Simulation summary

Bi2BrI5 (Cm), neutral point defect Bi_i, 24-atom simulation cell | r²SCAN+D3(BJ) (remark: doubtful: the moment doesn't fit the electron count, so bands are partly filled on this k-mesh) | total spin magnetic moment of the cell: 0.697 Bohr magnetons | largest atomic spin magnetic moment: 0.214 Bohr magnetons
MgO, (001) film, about 8 Å thick | HSE06@PBE | theoretical direct band gap: 5.147 eV
Al2AsP (R3m), (11-20) slab, 7.9 Å thick film | HSE03 | E_vac − E_CBM: 4.12 eV
yttrium nickel borocarbide (YNi2B2C) (I4/mmm), (100) slab, 3.5 Å thick film | DFT-LDA | density of states within about 0.2 eV of the Fermi energy: 0.469 states/eV per atom
Al2InN3 (Cmc2_1) | PET-OMAD-S+D3(BJ) (machine-learned potential) | formation energy from the elements: -1.00 eV per atom
monoclinic indium orthoniobate | PBE0@PBE | theoretical direct band gap: 5.877 eV
WS2 (P63/mmc), sheet, 1 layer | SevenNet-l3i5+D3(BJ) (machine-learned potential) | cleaving energy: 0.54 J/m^2
MgSe2Zn (P6_3mc), (10-10) slab, 3.6 Å thick film | DFT (PBE) | theoretical direct band gap: 2.453 eV
Al5V2 (P4/mbm), (100) slab, 13.4 Å thick film | DFT (PBE) (remark: doubtful: it includes the strain energy of another functional's geometry) | surface formation energy: 1.94 J/m^2
15R-carborundum | DFT-LDA | unit-cell parameter a: 3.067 angstrom | c: 37.63 angstrom [measured: a = 3.08, c = 37.801 Å (15R)]
MoSe3TeW (Pmn2_1), sheet, layer number N = 1 | PET-OMAD-S+D3(BJ) (machine-learned potential) | cleaving energy: 0.91 J/m^2
NbSi6W2 (C222), neutral point defect V_Si (next to 3 Nb, 5 Si and 2 W), 36-atom cell, chemical potentials of the pure elements | DFT (PBEsol) | defect formation energy: 2.01 eV